Simulation summary

GGA-PBE predicts that Ni3Zr3Sb4 (I-43d) has a ΔHf of -0.7 eV atom⁻¹.

GGA-PBE predicts that ordered MgGe0.5Si0.5O3 (Cc) has a ΔHf of -2.5 eV atom⁻¹.

PET-MAD-S 1.6 (machine-learned potential) predicts that Mo3WTaP5 (P3m1) has a ΔHf of -0.7 eV atom⁻¹.

PBE+D3(BJ) gives Sn2ZrS4Se2 (P3m1) a ΔHf of -0.8 eV atom⁻¹.